First-principles data

GGA-PBEsol predicts that perovskite BaTiO3 with 6 Sr for Ba and 6 Zr for Ti in 8 formula units (one quasi-random cell, stress-free, space group Cc) (remark: not checked against measurements) has a highest zone-center optical phonon (40-atom cell, no LO-TO splitting) of 793 cm-1.
r²SCAN + T-matrix and Boltzmann transport gives a Ti(Zn) center in ZnInGaO₄ (zinc indium gallium oxide) in R3m (ordered model, charge +2, no free-carrier scattering, 1e20 defects/cm³) (remark: this method missed its lab check on dopants that give free carriers; the real, disordered material conducts heat much less well) a mean phonon-defect scattering rate from the mass change alone (1.5 THz) of 0.039 ns⁻¹.
r²SCAN predicts that cleavage through a sheet of interstitial B in the (001) plane of MoSi2 in I4/mmm (C11b structure, 2.44 B per nm² or 1 per 4 primitive cells of the plane, neutral cell, cut between atomic planes 1.33 Å apart, with Si outermost on both sides, with B on the relaxed surface after cleaving) has a Bader charge of B of -1.66 e, a shortest B-Si distance of 1.864 Å and a height of B above the outermost host atom of 0.38 Å.
rev-vdW-DF2 predicts that the band of the wag of CH2 bonded to C and N (2 modes per cell) at the reacting site after the step O-H* + SiMe3(NC4H8) → O-SiMe2(NC4H8)* + CH4 on amorphous SiO₂ surface model (OH coverage = 4.1 nm⁻²) (1.5 nm² cell) (remark: not checked against measurements; one small patch, and a learned potential made the glass; the product may have lower forms) has an infrared intensity (per cell, field normal to the surface) of 0.6 km/mol.
r²SCAN gives Si-rich a-SiN:H (13% H) containing one added Ni atom (charge -1, mean over cells' lowest sites) (remark: the glass is a bond-switching model; charge or spin leaves the guest in some cells) a net spin moment of 1 μB.
DD-RSH-CAM predicts that a Ca(In) center in InSb-I (remark: this charge state isn't settled) has a distance from the Ca atom to its nearest neighbour, Sb (charge +1) of 3.02 Å and a displacement of the Ca atom from the lattice site (charge +1) of 1.21 Å.
r²SCAN gives an In atom (bonded to 6 O; 3.43 Å from the defect) at an O vacancy holding two H (charge 0; as two H on metals; the missing O was bonded to 1 In and 2 Ga; nearest metals Ga at 2.0 Å, Ga at 2.1 Å, In at 2.4 Å, In at 2.9 Å and Ga at 3.6 Å) in amorphous oxide of In and Ga in the atomic ratio 2:1 (remark: such values missed their lab check, which had only other elements; a learned potential made the glass) a quadrupole coupling C_Q of ¹¹⁵In of 199 MHz and a field-gradient asymmetry η of 0.72.
r²SCAN predicts that interstitial C at the C core of the Lomer edge dislocation in SiC in F-43m (Burgers vector 1/2⟨110⟩, line along ⟨110⟩, glide plane (001), core structure: 5/7 ring, one defect per 12.3 Å of line) (remark: this method missed its lab check in Si; may be much too strong, as the cell's other dislocations add to the shear; the crystal between the cell's cores is strongly sheared) has a binding energy to the dislocation (positive if they attract, Fermi level 0.34 eV above the valence band) of 2.68 eV and a binding energy to the dislocation (positive if they attract, Fermi level 1.66 eV above the valence band) of 3.27 eV.
HSE gives the Zr(Al)–Ca(Al) center in wurtzite AlN in P6₃mc (charge +1, spin 1/2, about C1 symmetry, nucleus: Zr with 4 N at 1.99 to 2.07 Å, part of the defect, 4.73 Å from the atom with the most spin) (remark: the isotropic part lacks core polarization) an axial ⁹¹Zr hyperfine coupling b (A∥ = a + 2b) of -0.06 MHz.
r²SCAN+rVV10 gives tetragonal (P42/nmc) Hf0.5Zr0.5O2 with Sr on 3.12% of the cation sites, compensating vacancies on 1.56% of the O sites and uncompensated vacancies on 3.12% of the O sites (stress-free, one quasi-random Zr16Hf15SrO61 cell) (remark: this method missed its lab check; the tetragonal cell is distorted, and is tetragonal only on average) a mean static permittivity (at fixed strain) of 32.8, a lowest principal static permittivity (at fixed strain) of 26.2, a middle principal static permittivity (at fixed strain) of 33.5 and a highest principal static permittivity (at fixed strain) of 38.5.
HSE06 on r²SCAN geometries gives an O atom (bonded to 3 Ga; 2.85 Å from the defect) at an O vacancy (charge 0; the missing O was bonded to 3 Ga; nearest metals Ga at 1.4 Å, Ga at 1.7 Å, Ga at 2.1 Å, Ga at 3.1 Å and Ga at 3.6 Å) in amorphous oxide of In and Ga in the atomic ratio 1:5 (remark: such values missed their lab check; a learned potential made the glass) a quadrupole coupling C_Q of ¹⁷O of 5.12 MHz.
r²SCAN+rVV10 gives a bilayer of GaSe-type GaInS2 (S-In-Ga-S from the bottom) on SnS2 in AbC AbbA stacking (sites lettered from the bottom, anions in capitals, strained to a common lattice) (remark: not checked against measurements) a valence band maximum relative to the vacuum above (at 0.28 of the way from Γ to K) of -6.321 eV, a share of the valence band maximum on layer 1 from the bottom of 15 %, a share of the valence band maximum on layer 2 from the bottom of 85 %, a conduction band minimum relative to the vacuum above (at M) of -4.782 eV, a share of the conduction band minimum on layer 1 from the bottom of 97 % and a share of the conduction band minimum on layer 2 from the bottom of 3 %.
r²SCAN+rVV10 predicts that the 16-formula-unit anatase TiO₂ cell containing 1 Dy_Ti and 1 F_O (lowest arrangement found, stress-free, space group Pm, the ideal anatase cell's axes a ≤ b) (remark: not checked against measurements; functionals give different space groups) has a lattice constant a of 3.779 Å, a lattice constant b of 3.802 Å, a lattice constant c of 9.767 Å, a volume per formula unit of 35.08 Å³ and a largest deviation of a cell angle from 90° of 0.1 degrees.
transition-state theory on PBEsol with r²SCAN+rVV10's prefactor gives one adsorbed cobalt atom at a step with a triangular microfacet (B type) on the (111) surface of iridium (remark: the same calculation in r2SCAN+rVV10 missed its lab check on barriers) a rate per path of descending the step by a hop (25 °C) of 2.1e+06 s⁻¹, a rate per path of descending the step by a hop (100 °C) of 3.4e+07 s⁻¹, a rate per path of descending the step by a hop (250 °C) of 8.3e+08 s⁻¹ and a rate per path of descending the step by a hop (400 °C) of 4.9e+09 s⁻¹.
HISS predicts that As-on-In defect near the interface of HfO₂ on an In-terminated InAs(001) substrate (6.7 Å into the InAs from interface 2, the lower cation-terminated (001) face of InAs against HfO2, at a site bonded to 4 As) (remark: one site in one model; the same calculation in HSE06 missed its lab check) has a transition level above valence band of InAs (+2/+1) of 0.45 eV.
G0W0@ωB97X-D3(BJ)//ωB97X-D3(BJ) predicts that gaseous Sn(tBu)(NMe2)2 (name: (tert-butyl)bis(dimethylamido)tin) (remark: not checked against measurements) has a binding energy of occupied level 25 (counted from the highest, with levels of like energy grouped) of 25.1 eV and a binding energy of occupied level 26 (counted from the highest, with levels of like energy grouped) of 26.9 eV.
HSE06 ΔSCF on r²SCAN+rVV10 geometries predicts that a C atom (bonded to O, and to Zr of the surface) of intact adsorbed CO on hydroxylated monoclinic ZrO2(-111), with 4.5 bridging OH per nm² (coverage 0.75 per nm²) (remark: not checked against measurements; less sure, as electrons probably drifted into a level that the hole pulls down) has a core-level C 1s binding-energy shift (relative to C bonded to O in gaseous CO) of -2.50 eV.
LC-ωPBE-D3(BJ)/SMD//B3LYP-D4 predicts that the aqueous cleavage of the Si-N bond of Si(NH2)2-NH in the ring Si(NH2)2NH(SiH2NH)3 (a cluster model of silicon nitride) by H3PO4 (3 further explicit waters, etchant at 1 mol/L, associative path) (remark: this method missed its lab check) has a Gibbs energy of the reactant complex relative to the separated reactants (25 °C) of -21.0 kJ/mol, a Gibbs energy of the first transition state relative to the separated reactants (Si-O forms, 25 °C) of 11.7 kJ/mol, a Gibbs energy of the first intermediate relative to the separated reactants (adduct, 25 °C) of -41.4 kJ/mol, a Gibbs energy of the second transition state relative to the separated reactants (H transfer, 25 °C) of -43.9 kJ/mol, a Gibbs energy of the second intermediate relative to the separated reactants (adduct, 25 °C) of -50.4 kJ/mol and a Gibbs energy of the third transition state relative to the separated reactants (Si-N breaks, 25 °C) of -25.3 kJ/mol.
HSE06 on r²SCAN+rVV10 geometries gives polar orthorhombic (Pca21) HfO2 with Y on 3.12% of the cation sites and V on 3.12% of the cation sites (stress-free, one quasi-random Hf30YVO64 cell, uniform polarization reversal with the polar and spacer layers swapping roles) (remark: not checked against measurements; may be too low, as this method's own top may lie elsewhere; another path to the same state is lower) a switching barrier of 30.6 meV per formula unit.
RPBE on rescaled r²SCAN geometries gives an extra C atom in amorphous Ta50Si20N30 (in one cell, at the highest saddle of the easiest endless path, with nearby atoms Si 1.91, Ta 2.11, Ta 2.15, Ta 2.33, Ta 2.53 Å away, without zero-point energy) (remark: not checked against measurements; a cell of the glass isn't fully settled; the settled glass's own saddles weren't calculated, which makes the barrier unsure; for H in metallic glasses such barriers are mostly above the measured ones; a learned potential made the glass) an activation energy of permeation (per atom, from diamond) of 2.18 eV.
r²SCAN+rVV10 predicts that the reaction Si-O + H2 → Si-H + H-O of one molecule with one Si-O bond in Zn₂SiO₄ (amorphous) (at one 1.65 Å bond picked for a low product, with the attacked Si bonded to 4 O, and the leaving O to 1 Si and 2 Zn at angles of 91° and 111° to the bond) (remark: a learned potential made the glass; other bonds change too; reducing the cations instead may be far more favourable) has a zero-point correction to the transition-state energy (relative to the free gas and the empty glass) of 0.12 eV and a zero-point correction to the reaction energy (from the free gas and the empty glass) of 0.28 eV.
HSE06 (relaxed in HSE06) + transition-state theory with r²SCAN prefactors gives an O vacancy holding one H in amorphous In-W-Zn oxide (In:W:Zn = 3:1:2) (mean over sites) (remark: a learned potential made the glass; not checked against measurements) a log10 of the lowest-barrier hop's rate per second (charge +1, from H on metal to a hydroxyl, at 100 °C) of -0.3, a log10 of the lowest-barrier hop's rate per second (charge +1, from H on metal to a hydroxyl, at 250 °C) of 3.5 and a log10 of the lowest-barrier hop's rate per second (charge +1, from H on metal to a hydroxyl, at 400 °C) of 5.6.
r²SCAN ΔSCF predicts that an O atom (bonded to 1 Ta at 1.99 Å and 2 Hf at 2.11 to 2.34 Å; 2.6 Å from the defect's centre; 1.9 Å into the amorphous HfO2 from the electrode's outer plane) at O on N's site (0.9 Å outside the electrode's outer plane) in a stack of sandwich of non-crystalline HfO₂ between TaN(001) slabs (oxygen content raised by 4.8 atoms per nm²) (remark: atoms' shifts narrowly missed their lab check; one small model of the interface; the stack has a lower, rebuilt form) has a core-level O 1s binding-energy shift (relative to the same atom without the defect) of -0.16 eV.
RPBE on r²SCAN geometries predicts that Mg on Ti's site in amorphous Ru50Ti50 (mean over sites) (remark: the same calculation in r2SCAN missed its lab check; a learned potential made the glass; only 1 site gave a value; sites were chosen for an easy hop of the host's atom) has an activation energy of the vacancy hop relative to Ti's own (barrier difference less binding) of -0.60 eV.